DFT results

| Formula | System | Theory | Remark | Result |
|---|---|---|---|---|
| shorted FeCAP made of (001)-oriented Pca21 ZrO₂ and Re(0001) electrodes | 8 cation layers thick, hcp Re strained to match the film, abrupt interfaces, single domain, polarization relative to cubic fluorite | TASK on r2SCAN+rVV10 geometries | not checked against measurements; the electrode is strained by up to 6.0% | internal electric field along the film normal (positive along the polarization) 3.9 MV/cm |
| TiN/Ga₀.₆₇Sc₀.₃₃N/TiN stack in short circuit ((0001)-oriented wurtzite film, N-terminated (111) electrodes) | 8-cation-plane alloy slab with ordered zigzag chains of the minor cation, TiN in the NaCl structure epitaxially strained to the slab, atomically abrupt contacts, no domain walls | LDA on r2SCAN+rVV10 geometries | not checked against measurements | internal electric field along the film normal (positive along the polarization) -3.0 MV/cm |
| wurtzite ZnO(0001) film sandwiched between two Pd(111) electrodes under short-circuit boundary conditions | 8 cation layers, fcc palladium pseudomorphic to the film, single ferroelectric domain, abrupt junctions | PBEsol in Quantum ESPRESSO on r2SCAN+rVV10 geometries | not checked against measurements; sensitive to spin; a band edge is near the Fermi level in r2SCAN+rVV10, so carriers may spill into the film | internal electric field along the film normal (positive along the polarization) 0.9 MV/cm |
| short-circuited W(110)/HfO₂(100)/W(110) capacitor with a tetragonal (P42/nmc) film | 8 cation planes thick, clamped to the polar phase's lattice, pseudocubic indices, fourfold axis in the plane along the polar phase's long axis, bcc W strained to fit the film, abrupt single-domain model | TASK on r2SCAN+rVV10 geometries | not checked against measurements | magnitude of the normal component of the electric field within the film 0.0 MV/cm |
| a shorted capacitor of wurtzite Al0.86Sc0.14N (0001) between Cu(111) electrodes | 8 cation planes thick, ordered alloy with zigzag chains of the rarer cation, fcc Cu strained to fit the film, abrupt single-domain model | RPBE on r2SCAN+rVV10 geometries | not checked against measurements | internal electric field along the film normal (positive along the polarization) -0.5 MV/cm |
| CoSi₂/ZnO/CoSi₂ stack in short circuit ((0001)-oriented wurtzite film, Si-terminated (111) electrodes) | 8-cation-layer film, CaF2-type CoSi₂ strained to the film lattice, abrupt monodomain model | r2SCAN+rVV10 | not checked against measurements; an electrode reconstructed; carriers spilled into the film in r2SCAN+rVV10, so barriers and fields reflect a pinned band edge, not the interface | internal electric field along the film normal (positive along the polarization) 5.0 MV/cm |
| a shorted capacitor of wurtzite Al0.67Sc0.33N (0001) between Ru(0001) electrodes | 8 cation planes thick, ordered alloy with zigzag chains of the rarer cation, hcp Ru strained to fit the film, abrupt single-domain model | RPBE on r2SCAN+rVV10 geometries | not checked against measurements | internal electric field along the film normal (positive along the polarization) 1.7 MV/cm |
| NiSi₂/AlN/NiSi₂ stack in short circuit ((0001)-oriented wurtzite film, Si-terminated (111) electrodes) | 8-cation-layer film, CaF2-type NiSi₂ strained to the film lattice, abrupt monodomain model | PBEsol on r2SCAN+rVV10 geometries | not checked against measurements; the electrode is strained by up to 5.8%; an electrode reconstructed | internal electric field along the film normal (positive along the polarization) 5.2 MV/cm |
| TaN/Al₀.₇₅Y₀.₂₅N/TaN stack in short circuit ((0001)-oriented wurtzite film, Ta-terminated (111) electrodes) | 8-cation-plane alloy slab with ordered zigzag chains of the minor cation, TaN in the NaCl structure epitaxially strained to the slab, atomically abrupt contacts, no domain walls | TASK on r2SCAN+rVV10 geometries | not checked against measurements; the electrode is strained by up to 7.8%; an electrode reconstructed | internal electric field along the film normal (positive along the polarization) 2.2 MV/cm |
| a shorted capacitor of wurtzite Al0.75Sc0.25N (0001) between Zr(0001) electrodes | 8 cation planes thick, ordered alloy with zigzag chains of the rarer cation, hcp Zr strained to fit the film, single domain | PBEsol on r2SCAN+rVV10 geometries | not checked against measurements; an interface reacted | internal electric field along the film normal (positive along the polarization) 4.7 MV/cm |
| orthorhombic (Pca2_1) HfO₂(001) ferroelectric capacitor with Nb-terminated NbN(111) electrodes at zero bias | d = 8 cation planes, B1-phase NbN strained to be commensurate with the film, one domain, abrupt junctions, P referred to the cubic fluorite parent phase | PBEsol on r2SCAN+rVV10 geometries | not checked against measurements | internal electric field along the film normal (positive along the polarization) 3.4 MV/cm |
| shorted FeCAP made of (001)-oriented Pca21 Hf₀.₅Zr₀.₅O₂ and Mo(110) electrodes | 10-cation-layer monodomain ordered-alloy film, abrupt interfaces, body-centered cubic molybdenum strained to match, cubic fluorite as the polarization reference | PBEsol on r2SCAN+rVV10 geometries | not checked against measurements | internal electric field along the film normal (positive along the polarization) -0.8 MV/cm |
| HfN/Al₀.₆₇Sc₀.₃₃N/HfN stack in short circuit ((0001)-oriented wurtzite film, N-terminated (111) electrodes) | 8-cation-plane alloy slab with ordered zigzag chains of the minor cation, HfN in the NaCl structure epitaxially strained to the slab, atomically abrupt contacts, no domain walls | self-consistent HSE06 on r2SCAN+rVV10 geometries | not checked against measurements; an electrode reconstructed; a hybrid is unreliable in the metal | internal electric field along the film normal (positive along the polarization) -5.3 MV/cm |
| a shorted capacitor of wurtzite Al0.67Sc0.33N (0001) between Ti-ended TiN(111) electrodes | 8 cation planes thick, ordered alloy with zigzag chains of the rarer cation, rock-salt TiN strained to fit the film, abrupt single-domain model, with 1/3 N removed for each outermost cation at its top interface, polarized away from the top interface | LDA on r2SCAN+rVV10 geometries | not checked against measurements; the electrode is strained by up to 5.6%; a band edge may be pinned at the Fermi level | internal electric field along the film normal (positive along the polarization) 7.1 MV/cm |
| a shorted capacitor of tetragonal (P42/nmc) ZrO2 (100) between W(110) electrodes | 8 cation planes thick, clamped to the polar phase's lattice, pseudocubic indices, fourfold axis in the plane along the polar phase's long axis, bcc W strained to fit the film, abrupt single-domain model | RPBE on r2SCAN+rVV10 geometries | not checked against measurements | magnitude of the normal component of the electric field within the film 0.4 MV/cm |
| short-circuited Pt(001)/PbTiO₃(001)/Pt(001) capacitor with a tetragonal P4mm film | 17 cation planes thick, ending in PbO, fcc Pt strained to fit the film, abrupt single-domain model, with La in place of all the outermost cations at its top interface, polarized away from the top interface | PBEsol on r2SCAN+rVV10 geometries | not checked against measurements; a band edge is near the Fermi level in r2SCAN+rVV10, so carriers may spill into the film | internal electric field along the film normal (positive along the polarization) -2.3 MV/cm |
| FE Hf₀.₅Zr₀.₅O₂(001) (Pca2_1) between (001)-oriented rhodium plates with no voltage across them | 8 cation layers thick, ordered alloy, fcc Rh strained to match the film, abrupt interfaces, single domain, polarization relative to cubic fluorite | RPBE on r2SCAN+rVV10 geometries | not checked against measurements; the electrode is strained by up to 6.2%; an electrode reconstructed | internal electric field along the film normal (positive along the polarization) 2.1 MV/cm |
| a shorted capacitor of polar (Pca21) HfO2 (001) between Ag(111) electrodes | 8 cation planes thick, fcc Ag strained to fit the film, abrupt single-domain model, polarization counted from cubic fluorite | LDA on r2SCAN+rVV10 geometries | not checked against measurements | internal electric field along the film normal (positive along the polarization) -2.3 MV/cm |
| FE Hf₀.₅Zr₀.₅O₂(111) (Pca2_1) between (111)-oriented copper plates with no voltage across them | 6 cation layers thick, ordered alloy, fcc Cu strained to match the film, abrupt interfaces, single domain, polarization relative to cubic fluorite | RPBE on r2SCAN+rVV10 geometries | not checked against measurements; the electrode is strained by up to 5.7% | internal electric field along the film normal (positive along the polarization) -0.8 MV/cm |
| short-circuited capacitor of tetragonal P4mm PbTiO₃(001) with Rh-terminated RhAl(001) electrodes | 16 cation planes thick, ending in TiO2 below and PbO above, CsCl-type RhAl strained to fit the film, abrupt single-domain model, polarized toward the top interface | RPBE on r2SCAN+rVV10 geometries | not checked against measurements; the electrode is strained by up to 7.8% | internal electric field along the film normal (positive along the polarization) -0.9 MV/cm |
| wurtzite AlN(0001) film sandwiched between two W(110) electrodes under short-circuit boundary conditions | 12 cation layers thick, bcc W strained to match the film, abrupt interfaces, single domain | RPBE on r2SCAN+rVV10 geometries | not checked against measurements | internal electric field along the film normal (positive along the polarization) 3.1 MV/cm |
| shorted FeCAP made of (001)-oriented Pca21 Hf₀.₅Zr₀.₅O₂ and W(110) electrodes | thickness 8 cation layers, ordered alloy, in-plane biaxial strain -1%, bcc-W strained to the film's lattice, single domain, abrupt interfaces, cubic fluorite as the polarization reference | TASK on r2SCAN+rVV10 geometries | not checked against measurements | internal electric field along the film normal (positive along the polarization) 1.4 MV/cm |
| a shorted capacitor of polar (Pca21) ZrO2 (111) between Ti(0001) electrodes | 6 cation planes thick, hcp Ti strained to fit the film, single domain, polarization counted from cubic fluorite | TASK on r2SCAN+rVV10 geometries | not checked against measurements; the electrode is strained by up to 7.4%; an electrode reconstructed; an interface reacted | internal electric field along the film normal (positive along the polarization) 0.7 MV/cm |
| orthorhombic (Pca2_1) Hf₀.₅Zr₀.₅O₂(001) ferroelectric capacitor with Ta-terminated TaN(111) electrodes at zero bias | t_FE = 8 cation layers, ordered cations, B1-TaN strained to the FE lattice, abrupt monodomain model, P vs. cubic fluorite | r2SCAN+rVV10 | not checked against measurements; an electrode reconstructed | internal electric field along the film normal (positive along the polarization) 3.7 MV/cm |
| short-circuited Pt(001)/BaTiO₃(001)/Pt(001) capacitor with a tetragonal P4mm film | 13 cation planes thick, ending in TiO2, fcc Pt strained to fit the film, abrupt single-domain model | LDA on r2SCAN+rVV10 geometries | not checked against measurements; carriers spilled into the film in r2SCAN+rVV10, so barriers and fields reflect a pinned band edge, not the interface | internal electric field along the film normal (positive along the polarization) -1.9 MV/cm |
| tetragonal PbTiO₃(001) film (space group P4mm) between two short-circuited SrO-terminated SrRuO₃(001) electrodes | 17 cation planes thick, ending in TiO2, cubic perovskite SrRuO3 strained to fit the film, abrupt single-domain model, with Sn in place of all the outermost cations at its top interface, polarized toward the top interface | RPBE on r2SCAN+rVV10 geometries | not checked against measurements; sensitive to spin; a band edge is near the Fermi level in r2SCAN+rVV10, so carriers may spill into the film | internal electric field along the film normal (positive along the polarization) -3.7 MV/cm |
| short-circuited Al(001)/PbTiO₃(001)/Al(001) capacitor with a tetragonal P4mm film | 17 cation planes thick, ending in TiO2, fcc Al strained to fit the film, abrupt single-domain model | PBEsol on r2SCAN+rVV10 geometries | not checked against measurements; sensitive to the k-mesh; carriers spilled into the film in r2SCAN+rVV10, so barriers and fields reflect a pinned band edge, not the interface | internal electric field along the film normal (positive along the polarization) -0.5 MV/cm |
| a shorted capacitor of polar (Pca21) Hf0.5Zr0.5O2 (001) between Al(110) electrodes | 8 cation planes thick, ordered alloy, fcc Al strained to fit the film, abrupt single-domain model, polarization counted from cubic fluorite | PBEsol on r2SCAN+rVV10 geometries | not checked against measurements; the electrode is strained by up to 6.9%; an electrode reconstructed | internal electric field along the film normal (positive along the polarization) 1.6 MV/cm |
| a shorted capacitor of polar (Pca21) Hf0.5Zr0.5O2 (111) between Ru(0001) electrodes | 6 cation planes thick, ordered alloy, at -2% biaxial strain, hcp Ru strained to fit the film, abrupt single-domain model, polarization counted from cubic fluorite | PBEsol on r2SCAN+rVV10 geometries | not checked against measurements | internal electric field along the film normal (positive along the polarization) 1.4 MV/cm |
| wurtzite Al₀.₆₇Sc₀.₃₃N(0001) film sandwiched between two Al(111) electrodes under short-circuit boundary conditions | 8 cation planes thick, ordered alloy with zigzag chains of the rarer cation, fcc Al strained to fit the film, abrupt single-domain model, with 1/3 N added for each outermost cation at its top interface, polarized away from the top interface | PBEsol on r2SCAN+rVV10 geometries | not checked against measurements; an electrode reconstructed | internal electric field along the film normal (positive along the polarization) 1.5 MV/cm |
| a shorted capacitor of polar (Pca21) HfO2 (001) between N-ended VN(111) electrodes | 8 cation planes thick, rock-salt VN strained to fit the film, abrupt single-domain model, polarization counted from cubic fluorite | RPBE on r2SCAN+rVV10 geometries | not checked against measurements; an electrode reconstructed | internal electric field along the film normal (positive along the polarization) 8.5 MV/cm |
| shorted capacitor of (0001)-oriented wurtzite-type AlN with (001)-oriented, SrO-terminated SrVO₃ electrodes | 8 cation planes thick, cubic perovskite SrVO3 strained to fit the film, single domain | PBEsol on r2SCAN+rVV10 geometries | not checked against measurements; an electrode reconstructed; an interface reacted; sensitive to spin; a band edge is near the Fermi level in r2SCAN+rVV10, so carriers may spill into the film | internal electric field along the film normal (positive along the polarization) -23.4 MV/cm |